First-principles data

## Mn4Fe3Al [Immm]
r²SCAN results
shear modulus: 70 GPa
Young's modulus E: 173 GPa

## BaSnGe3O9 [P-6c2]
r²SCAN results
K0: 103 GPa

## rhombohedral C60 polymer (C)
HSE06 results
calculated lowest direct bandgap: 1.45 eV
measured: C (diamond, Fd-3m): smallest direct gap 7.5 eV (approximate)

## L10 FePt [P4/mmm], (101) surface
RPBE results
RPBE-calculated sulfur adsorption energy ΔE_S*: -1.44 eV

## Tl2BiTe3 [Immm], (010) facet
RPBE results
surface formation energy: 0.1 J/m^2

## Ca16SnV15O48 [P-1]
r2SCAN+U results
K0: 187 GPa

## Ba2V5O9 [P4/mmm]
PBEsol results
net magnetic moment μ: 0.0 μB per atom

## Ca4Al6O12S [I-43m], (321) surface
r²SCAN results
remark: may be polar
surface formation energy: 1.4 J/m^2

## Co2Ni3 [I4/mmm], (103) facet
r²SCAN results
surface formation energy: 2.5 J/m^2

## AgP15 [P-1], Si substitutional on P
the study of a defect (r2SCAN+rVV10, against HSE06's band edges) results
defect formation energy at mid-gap under the most favorable growth conditions: 0.95 eV

## Sm2W3Si4 [P2_1/c]
r²SCAN results
root-mean-square Fermi speed ⟨v_F²⟩^(1/2): 3.28 10⁵ m/s
a-axis plasma energy ħω_p: 1.71 eV
b-axis plasma energy ħω_p: 2.37 eV
ωp,c: 2.32 eV

## DyAsTe [Pnma]
r2SCAN+rVV10 results
remark: 4f moments left out
net magnetic moment μ: 0.0 μB per atom

## CaRu2P2 [I4/mmm]
r²SCAN results
atomic volume: 16 A^3/atom

## AgSbTe [Pnma], elements: metals
r2SCAN+rVV10 results
formation energy E_f of the most favorable swap defect between two different elements: 0.96 eV

## Sc2Pd3Ag3 [Pmmm], (001) facet, sites: 1
RPA, on RPBE's structures results
E_ads(H) from the RPA: -0.38 eV

## Sc5SbTe5 [Cm]
r²SCAN results
E_form: -1.4 eV atom⁻¹

## Hg15Cd16IrO16Se16 [P1]
r²SCAN results
net magnetic moment μ: 0.0 μB per atom

## Ce3O2Se3 [I4/mmm], temperature: 1200
PET-OMat, by classical dynamics results
average coefficient of linear thermal expansion between 300 K and 1200 K from MD simulations using a universal machine-learning potential: 17.6 ppm/K

## BaLu2Te4 [Pnma]
r2SCAN+rVV10 results
K0: 46 GPa

## Ag2HgSiTe3Se [Cm]
r2SCAN+rVV10 results
theoretical density: 6.40 g cm⁻³
E_compound − E_competing phases: 44 meV/atom
cohesive energy of the solid: 2.89 eV atom⁻¹

## Ag3In(PO4)2 [C2/m], (001) facet
r²SCAN results
surface formation energy: 0.6 J/m^2

## Zr5CSb3 [P6_3/mcm]
r²SCAN results
atomic volume: 20 A^3/atom

## Ba24NiSn7O40 [I-4], (021) facet
r²SCAN results
surface formation energy: 0.6 J/m^2

## Sr2LaSbO6 [P21/c]
an estimate of Ce³⁺'s light (r2SCAN+U ΔSCF and a learned potential's force constants) results
estimated Stokes shift for trivalent cerium: 0.26 eV
estimated bandwidth of each component of the Ce³⁺ emission doublet at room temperature: 235 meV

## ZrNb2C3 [Immm], (010) facet
the study of adsorption in HSE06 (starting from r2SCAN's structures) results
hybrid-DFT (HSE06) adsorption energy for *O: 0.194 eV

## HfZr2O6 [Pnnm]
r²SCAN results
theoretical density: 6.61 g cm⁻³
E_compound − E_competing phases: 56 meV/atom
cohesive energy of the solid: 7.57 eV atom⁻¹

## AgAuGa2Te2Se2 [C2]
r2SCAN+rVV10 results
atomic volume: 27 A^3/atom

## Ti4NiBi2 [I4/mcm]
r²SCAN results
theoretical density: 8.15 g cm⁻³
E_compound − E_competing phases: -42 meV/atom
cohesive energy of the solid: 4.32 eV atom⁻¹
D(EF): 0.55 per eV per atom

## MgAs2 [I4122], Cu on As's site
r2SCAN, against HSE06's band edges results
donor level below the CBM: 1.43 eV
min(ET − EV, EC − ET) for the deepest defect level: 0.05 eV

## η-Zr4Cu2O, (100) facet
r2SCAN+rVV10 results
surface formation energy: 2.2 J/m^2

## tetragonal YSi2, (105) facet
r²SCAN results
E_vac − EF: 3.8 eV
measured: YSi2 (phase not stated): work function 3 eV

## Ti4Sb2O11 [C2/c]
HSE06 results
n-type Fermi surface complexity factor Nv*K* from HSE06: 2.2
me* (HSE06, lightest direction): 0.66 mₑ
largest principal electron effective mass (HSE06): 9.51 mₑ
minimum vertical separation between the two lowest conduction bands near the CBM (HSE06): 0.00 eV
assured electron complexity factor (HSE06): 2.2
assured HSE06 electron DOS effective mass: 2.58 mₑ